Q: What does r2SCAN give for tetragonal SrCdF4 (space group I41/a) (on the lattice of SrZnF4)?
A: The lowest optical-branch frequency at the BZ center (negative for an imaginary mode) is 75.14 cm^-1, the mean clamped-ion dielectric constant is 2.392, the polarization-averaged long-wavelength refractive index is 1.546 and the Δn (ne − no) is 0.025.

Task: estimate the r2SCAN result for rhombohedral NaLi2BiCl6 (space group R3).
Answer: lowest optical-branch frequency at the BZ center (negative for an imaginary mode) 76.75 cm^-1